DFT results

amorphous Sc0.9Si0.1O1.55 on SiGe3 by r2SCAN with hybrid band edges (remark: a learned potential made the glass; this method failed its lab check) → electron tunneling barrier 2.644 eV, hole tunneling barrier 2.704 eV
Fe<sub>3</sub>Si/Si(111) interface, with Sn segregated at the interface by r2SCAN with HSE06 band edges (remark: this method failed its lab check) → electron injection barrier 0.33 eV, hole injection barrier 0.79 eV
Sc5Si3 on GaN(000-1) by r2SCAN with HSE06 band edges (remark: this method failed its lab check) → electron injection barrier 0.93 eV, hole injection barrier 2.22 eV
Sc3Si5 on BP(001) by r2SCAN with HSE06 band edges (remark: this method failed a lab check: a barrier's change between two contacts on one III–V crystal; this method failed a lab check: a barrier's change between two nitrides or other such compounds on Si or Ge) → electron injection barrier 0.81 eV, hole injection barrier 1.13 eV
Ir(111)/ZrO<sub>2</sub>(110) (polar orthorhombic hafnia structure) by r2SCAN+rVV10 with HSE06 band edges → electron injection barrier 2.63 eV
film of Pd<sub>3</sub>B(001) [Pnma] on CdZnTe<sub>2</sub>(100) [P-4m2] [zincblende (110)] by r2SCAN+rVV10 with HSE06 band edges (remark: this method failed a lab check: a barrier's change between two metals on one substrate) → electron injection barrier 0.79 eV, hole injection barrier 0.74 eV
Hf(0001)/GaPO<sub>4</sub>(01−12) (berlinite structure) by r2SCAN+rVV10 with HSE06 band edges → electron injection barrier 2.25 eV
Pnma HfSi(110) on F-43m SiC(110) by r2SCAN+rVV10 with HSE06 band edges (remark: this method failed a lab check: a barrier's change between two metals on one substrate) → electron injection barrier 0.17 eV, hole injection barrier 2.05 eV
film of PrMg<sub>2</sub>(111) [Fd-3m] on MgV<sub>2</sub>O<sub>6</sub>(201) [C2/m] by r2SCAN+rVV10 with HSE06 band edges (remark: this method failed a lab check: a barrier's change between two metals on one substrate; 4f levels left out) → electron injection barrier 0.41 eV, hole injection barrier 3.57 eV
film of ErMg(110) [Pm-3m] on SrCaGe(001) [Pnma] by r2SCAN+rVV10 with HSE06 band edges (remark: this method failed a lab check: a barrier's change between two metals on one substrate; 4f levels left out) → electron injection barrier 0.23 eV, hole injection barrier 0.63 eV
IrSi/InGaAs<sub>2</sub>(001) interface by r2SCAN with HSE06 band edges (remark: this method failed a lab check: a barrier's change between two contacts on one III–V crystal; this method failed a lab check: a barrier's change between two nitrides or other such compounds on Si or Ge) → electron injection barrier 0.00 eV, hole injection barrier 0.51 eV
film of SrSn<sub>2</sub>As<sub>2</sub>(0001) [R-3m] on YSF(0001) [P6<sub>3</sub>/mmc] by r2SCAN+rVV10 with HSE06 band edges (remark: this method failed a lab check: a barrier's change between two metals on one substrate) → electron injection barrier 0.27 eV, hole injection barrier 3.26 eV
amorphous Al<sub>2</sub>Hf<sub>2</sub>O<sub>7</sub>–GaSb interface by r2SCAN with hybrid band edges (remark: a learned potential made the glass; this method failed its lab check) → electron tunneling barrier 2.599 eV, hole tunneling barrier 3.527 eV
film of CaTi<sub>2</sub>O<sub>4</sub>(010) [Cmcm] on SrBiO<sub>3</sub>(011) [P2<sub>1</sub>/c] by r2SCAN+rVV10 with HSE06 band edges (remark: this method failed a lab check: a barrier's change between two metals on one substrate) → electron injection barrier 0.60 eV, hole injection barrier 0.49 eV
amorphous In<sub>0.6</sub>Sc<sub>0.4</sub>O<sub>1.5</sub>–GaN interface by r2SCAN with hybrid band edges (remark: a learned potential made the glass; this method failed a lab check: barrier for electrons) → electron tunneling barrier -0.613 eV
Ru/InP(001) interface by r2SCAN with HSE06 band edges (remark: this method failed a lab check: a barrier's change between two contacts on one III–V crystal; this method failed a lab check: a barrier's change between two nitrides or other such compounds on Si or Ge) → electron injection barrier 0.45 eV, hole injection barrier 0.89 eV; vs observed: Ru on InP: Schottky barrier for holes 0.85 eV ((100) face, p-type, in hydrogen atmosphere)
film of Ti<sub>5</sub>Si<sub>4</sub>(100) [P4<sub>1</sub>2<sub>1</sub>2] on InSe(0001) [P-6m2] by r2SCAN+rVV10 with HSE06 band edges (remark: this method failed a lab check: a barrier's change between two metals on one substrate) → electron injection barrier 0.62 eV, hole injection barrier 0.48 eV
HfN(100) contact to monolayer MoTe<sub>2</sub> by r2SCAN+rVV10 with HSE06 band edges (remark: this method failed a lab check: a barrier's change between two contacts, against spectra) → electron injection barrier 0.515 eV, hole injection barrier 0.861 eV
Nb<sub>3</sub>Au/Ge(110) interface by r2SCAN with HSE06 band edges (remark: this method failed its lab check) → electron injection barrier 0.56 eV, hole injection barrier 0.09 eV
MoNi<sub>3</sub>/GaP(110) interface by r2SCAN with HSE06 band edges (remark: this method failed its lab check) → electron injection barrier 1.24 eV, hole injection barrier 0.99 eV
film of Cr<sub>2</sub>AlC(0001) [P6<sub>3</sub>/mmc] on Sm<sub>2</sub>O<sub>2</sub>S(0001) [P-3m1] by r2SCAN+rVV10 with HSE06 band edges (remark: this method failed a lab check: a barrier's change between two metals on one substrate; 4f levels left out) → electron injection barrier 0.85 eV, hole injection barrier 3.08 eV
Pd(111) contact to monolayer SnO by r2SCAN+rVV10 with HSE06 band edges (remark: this method failed a lab check: a barrier's change between two contacts, against spectra) → electron injection barrier 1.86 eV, hole injection barrier 2.128 eV
Hf on Cd2SeTe(110) by r2SCAN with HSE06 band edges (remark: this method failed a lab check: a barrier's change between two contacts on one III–V crystal; this method failed a lab check: a barrier's change between two nitrides or other such compounds on Si or Ge) → electron injection barrier -0.27 eV, hole injection barrier 1.37 eV
Ag(111)/Sr-terminated SrZrO<sub>3</sub>(101) (orthorhombic perovskite structure) by r2SCAN+rVV10 with HSE06 band edges → electron injection barrier 2.48 eV